Computed values

Compound, System, Functional, Remark, ΔBE(In 3d) relative to the In mean in the defect-free film [eV]
amorphous InGaZnO4 of low density (5.53 g/cm³), "In atom (with a share of the trapped electrons; neighbours O at 2.12, 2.26, 2.29 and 2.48 Å; nearest metal In at 2.89 Å; 1.85 Å from the defect) at an O vacancy (charge 0; the missing O was bonded to 2 In and 1 Ga; nearest metals In at 1.9 Å, In at 2.0 Å, Ga at 2.9 Å, Zn at 3.9 Å and Zn at 4.0 Å)", LAK ΔSCF on r²SCAN geometries, not checked against measurements; a learned potential made the glass, -0.05